| compound | symmetry | case | method | remark | result |
|---|---|---|---|---|---|
| N impurity at the bcc-Mo Σ11(113)[1-10] STGB | - | 1 solute atom per 0.99 nm² | r2SCAN | not checked against measurements | free-surface segregation energy from an interstitial site in bulk Mo (negative if bound) (solute at its most stable site on either fracture surface) -2.78 eV |
| [PtCl(H2O)3]+ in water | - | singlet, square-planar structure | B3LYP-D4/C-PCM with no outer waters | - | O-H bond length of the most positive H 0.976 Å; zero-point energy 206.5 kJ/mol; coordination number of Pt 4 |
| YAG (Al5Y3O12) | Ia-3d | interstitial N | HSE06 | a lower state may be missing; this method missed its lab check on levels | emission width at 300 K (hole capture at charge -1) 0.84 eV |
| hydroxylated (-111) surface of monoclinic HfO2 with 2.3 terminal and 2.3 bridging OH groups per nm² | - | O atom (in C9H24HfN3O3; bonded to O and C, and to Hf of the surface) of the adsorbed product of the step O-Hf(NEtMe)3* + O3 → O-Hf(NEtMe)2(NMeCHMe-OOOH)* (earlier: Hf(NEtMe)4 binds at O-H and loses NEtMe as HNEtMe), surface coverage 0.76 nm⁻² | r2SCAN on r2SCAN+rVV10 geometries | the product may have lower forms; less sure, as electrons probably drifted into a level that the hole pulls down | Bader charge of O (with the core hole, counting its charge) -0.36 e; adsorbate's gain of Bader electrons with the core hole (which overstates the charge transfer) 0.23 |
| beta-Si3N4 | - | Mg at the Si position paired with Mg at the Si position, C1 geometry, q = -2 | HSE06 at r2SCAN's lattice | the defect has a further local mode, which wasn't calculated; further local modes may be missing | mean distance from Mg to 3 N neighbours (for the defect's Mg) 1.928 Å |
| bare Cu(111) surface | - | bis(ethylcyclopentadienyl)ruthenium adsorbed on a full inhibitor layer of methanesulfonic acid (bound by MeSO3H → CH3SO3* + ½ H2; 5.4 per nm²), less one molecule per cell,, 1.48 nm² slab cell, gas phase at 10 Pa | transition-state theory on r2SCAN+rVV10 | not checked against measurements; the reference layer relaxed to a lower form; with estimated vibrations | log10 of the equilibrium fractional coverage by the intact molecule, ignoring reactions (250 °C) -7.1 |
| step in which adsorbed Ru(C2H5) and adsorbed O react to give adsorbed Ru(C2H4) and adsorbed OH on Ru(10-11) | - | - | rev-vdW-DF2 | this method missed its lab check | activation barrier from the separately adsorbed reactants 0.97 eV |
| decomposition of surface-bound cyclo[CH(SiCl2)CHCHCHCH] to surface cyclopentadienyl and surface SiCl2 on CoSi2(111) terminated by Si | - | - | harmonic transition-state theory on rev-vdW-DF2 | this method missed its lab check on barriers | log10 of the forward rate constant in s⁻¹ (200 °C) 9.4; log10 of the forward rate constant in s⁻¹ (300 °C) 10.2; log10 of the forward rate constant in s⁻¹ (400 °C) 10.8; log10 of the backward rate constant in s⁻¹ (300 °C, per site at unit coverages) 9.0 |
| extra Zn atom in organosilicate glass (SiCOH) with one methyl group to each Si | - | defect charge 0, energetically preferred site of each cell, arithmetic mean over cells | r2SCAN+rVV10 on r2SCAN geometries | not checked against measurements; the glass is a bond-switching model | solution energy (against bulk Zn) 1.39 eV; solution energy (against a free Zn atom) -0.29 eV |
| substitutional Mg (Ni site) at the (110) twin boundary of NiSi in the MnP structure | - | with 2.94 solute atoms per square nanometre | PBEsol + Landauer transport | the same calculation in r2SCAN missed its lab check on pure metals' clean boundaries; the solute changed the boundary's structure; may not be converged | specific resistance added to the clean boundary's 0.050 fΩ m²; specific resistance 1.19 fΩ m²; mean electron reflection probability 42.4 %; Landauer conductance per area 0.3552 ×10¹⁵ S/m² |
| AlOs | Pm-3m | bound Cl–vacancy pair, with the vacancy on the Al site,, 4 Al and 3 Os neighbouring Cl, after migration of one Os from its own sublattice to that of Al | r2SCAN | - | shortest Cl-Al distance 2.25 Å; shortest Cl-Os distance 2.63 Å; distance of Cl from the nearest ideal Os site (a vacated one) 0.70 Å |
| gaseous acnac | - | name: the neutral radical of the 4-methylamino-3-penten-2-onato ligand | ωB97M-V//ωB97X-D3(BJ) | - | C 2p share of the orbital emptied by vertical ionization 52 %; N 2p share of the orbital emptied by vertical ionization 30 %; O 2p share of the orbital emptied by vertical ionization 13 %; H 1s share of the orbital emptied by vertical ionization 4 %; root-mean-square radius of the orbital emptied by vertical ionization 1.9 Å |
| zinc-blende SiGe | - | vacant Si site paired with a vacant Ge site, an ordered alloy, charge -2, spin 1, about Cs symmetry, nucleus: Si with 4 Ge at 2.40 to 2.42 Å, 8.06 Å from the atom with the most spin, mean of 2 alike | PBEsol on HSE06 geometries | not a gapped ground state in this method; the isotropic part lacks core polarization | isotropic ²⁹Si hyperfine coupling a -6.49 MHz; axial ²⁹Si hyperfine coupling b (A∥ = a + 2b) -0.98 MHz |
| SiH2Cl2 on clean Si(100)-p(2×2) with buckled dimers | - | non-dissociative adsorption, θ = 0.85 nm⁻² | RPBE-D3//r2SCAN+rVV10 | the same calculation in r2SCAN+rVV10 missed its lab check; at best metastable, as a reacted form is lower in r2SCAN+rVV10 | adsorption energy (negative if bound) -0.36 eV |
| SiMe3(NMe2) adsorbed on amorphous InGaZnO4 with 6.9 OH per nm² | - | coverage 0.86 per nm², intact | r2SCAN+rVV10 | one small patch, and a learned potential made the glass; the surface is metastable, as it has a lower form | deformation energy of the surface 0.29 eV; deformation energy of the adsorbate 0.10 eV; interaction energy of the deformed adsorbate and surface -1.40 eV; nonlocal dispersion term of the adsorption energy -0.52 eV |
| asymmetric 61.9° grain boundary (1 -5 5)/(-7 -1 1) (Σ17) in L12 Al3Sc | - | - | r2SCAN + Landauer transport | this method missed its lab check on pure metals' clean boundaries; may depend on the cell's size; a form of nearly equal energy has another resistance | specific resistance 1.77 fΩ m²; mean electron reflection probability (incident from the (1 -5 5) grain) 49.8 %; mean electron reflection probability (incident from the (-7 -1 1) grain) 50.6 %; Landauer conductance per area 0.2843 ×10¹⁵ S/m² |
| the gas-phase ligand exchange Rh(CH2CHCH2)3 + SiH2Cl2 → Rh(CH2CHCH2)2Cl + SiH2ClCH2CHCH2 | - | - | transition-state theory with Eckart tunneling on ωB97M-V//ωB97X-D3(BJ) | not checked against measurements; part of the path wasn't followed, so the barrier may be higher | log10 of the rate constant in cm³ molecule⁻¹ s⁻¹ (100 °C, high-pressure limit) -25.4; log10 of the rate constant in cm³ molecule⁻¹ s⁻¹ (200 °C, high-pressure limit) -23.3; log10 of the rate constant in cm³ molecule⁻¹ s⁻¹ (300 °C, high-pressure limit) -22.0; log10 of the rate constant in cm³ molecule⁻¹ s⁻¹ (400 °C, high-pressure limit) -21.0 |
| an isolated pair of neutral Al and Br atoms | - | lowest electronic state found, classical scattering by the repulsive part of the potential, by centre-of-mass energy | scalar-relativistic CCSD(T) | not checked against measurements | momentum-transfer cross section (at 100 eV) 3.51 Å²; momentum-transfer cross section (at 300 eV) 1.96 Å²; momentum-transfer cross section (at 1000 eV) 0.977 Å²; momentum-transfer cross section (at 3000 eV) 0.447 Å² |
| GaN in the flat-layer P6_3/mmc-type hexagonal structure (planarity imposed), 8.33% of cation sites occupied by La | - | in-plane cell vectors of the wurtzite phase's (0001) plane scaled by 0% biaxial strain, one special quasi-random Ga44La4N48 cell | HSE06 on r2SCAN+rVV10 geometries | not checked against measurements | highest filled level relative to the wurtzite film's (aligned at the anions) -0.04 eV; lowest empty level relative to the wurtzite film's (aligned at the anions) 0.00 eV |
| gas-phase ligand exchange between BCl3 and AlI3 to form BCl2I and AlClI2 | - | - | transition-state theory with Eckart tunneling on CCSD(T)//ωB97X-D3(BJ) | not checked against measurements; overstated, as the saddle lies below the reactants; its basis overbinds saddles with such heavy atoms, so the barrier is probably too low | log10 of the rate constant in cm³ molecule⁻¹ s⁻¹ (100 °C, high-pressure limit) -14.4; log10 of the rate constant in cm³ molecule⁻¹ s⁻¹ (200 °C, high-pressure limit) -14.5; log10 of the rate constant in cm³ molecule⁻¹ s⁻¹ (300 °C, high-pressure limit) -14.6; log10 of the rate constant in cm³ molecule⁻¹ s⁻¹ (400 °C, high-pressure limit) -14.6 |
| the gas-phase reaction ZnMe(NHEt) → ZnMe(NH2) + C2H4 | - | - | PBE0-D3(BJ) | not checked against measurements | reaction enthalpy at 298 K 74.4 kJ/mol; reaction entropy at 298 K and 1 bar 151 J/(mol K) |
| O vacancy in amorphous In–Ga–Zn–O with a cation ratio In:Ga:Zn of 1:3:2 | - | site-averaged, EF at the CBM, relative to ½O2 | r2SCAN | a learned potential made the glass; not checked against measurements | formation energy (charge +2) 3.89 eV; formation energy (charge 0) 3.81 eV |
| a-In-Ga-O (cation ratio In:Ga = 3:1) | - | O atom (bonded to 2 In and 1 Ga at 1.83 to 2.11 Å) (the higher in coupling of 2 such), defect-free quenched configuration #2 | r2SCAN with semicore states | such values missed their lab check; a learned potential made the glass | quadrupole coupling C_Q of ¹⁷O 5.74 MHz |
| bare NiAl (110) substrate | - | surface Al atom (bonded to 6 Ni and 4 Al; level with the surface's top heavy atom; one of 8 alike) | r2SCAN ΔSCF on r2SCAN+rVV10 geometries | its lab check passed, but had no case like this | core-level Al 2p3/2 binding-energy shift (relative to the substrate's own line) -0.17 eV; initial-state part of the Al 2p3/2 shift (relative to the substrate's own line) 0.13 eV; final-state (screening) part of the Al 2p3/2 shift (relative to the substrate's own line) -0.30 eV |